{"compound": "monoclinic Cd3Se2Te", "space_group": "Cc", "system": "(010) surface plane, 7.6 Å thick layer", "method": "DFT (r2SCAN)", "surface energy [J/m2]": 0.3}
{"compound": "Ba2In7Al", "space_group": "C222", "system": "Pb substituting for In (site 1 of 5), 1 in 21", "method": "MVS", "average DOS within approximately ±0.4 eV of the Fermi level [states/eV per atom]": 0.248}
{"compound": "monoclinic Mn3V2PtC2", "space_group": "Cm", "method": "MACE-MPA-0 (machine-learned potential)", "formation enthalpy [eV per atom]": -0.3}
{"compound": "tetragonal Cs2SeF2Cl4", "space_group": "I4/mmm", "system": "substitutional antimony on the selenium site (Sb_Se), 1 out of 4", "method": "hybrid DFT (HSE06)", "calculated max. energy gap near EF [eV]": 1.281, "calculated energy of the lowest unoccupied state relative to the highest occupied state [eV]": 1.192, "M_tot per cell [μ_B]": 1, "largest single-site spin moment (m_max) [μ_B]": 0.180}
{"compound": "monoclinic MgCdTe2", "space_group": "Cm", "system": "(010) surface plane, 4.6 Å thick layer", "method": "hybrid DFT (HSE06)", "calculated smallest valence-to-conduction band gap at the same k-point [eV]": 3.189}
{"compound": "Nb4MoSSe9", "space_group": "R3m", "system": "Sb substituting for Se (site 8 of 9), 3.7% Sb", "method": "rVV10", "remark": "doubtful", "M_tot per cell [μ_B]": 2.178}
{"compound": "A15 Mo3Ir", "system": "substitutional rhenium on the iridium site (Re_Ir), 1 out of 8", "method": "SevenNet-0 (machine-learned potential)", "substitutional energy [eV]": 0.4}
{"compound": "monoclinic VW3Co4Ge4", "space_group": "Pm", "method": "hybrid DFT (HSE06)", "V/N [Å^3/atom]": 13}
{"compound": "OsAl", "system": "(110)-oriented film, t ≈ 11 Å, outermost Os atoms replaced with Fe", "method": "DFT-PBEsol", "work function Φ [eV]": 4.7}
{"compound": "tetragonal TiTaGe", "space_group": "I4/mmm", "system": "(001) surface plane, 14.1 Å thick layer", "method": "PET-OMat-S (machine-learned potential)", "surface energy [J/m2]": 1.2}
{"compound": "trigonal YZr3C2S2", "space_group": "P3m1", "method": "DFT-PBEsol", "V/N [Å^3/atom]": 16}
{"compound": "monoclinic RbSnCl3", "space_group": "P21/m", "method": "rSCAN", "remark": "doubtful: it includes the strain energy of another functional's geometry", "formation enthalpy [eV per atom]": -1.6}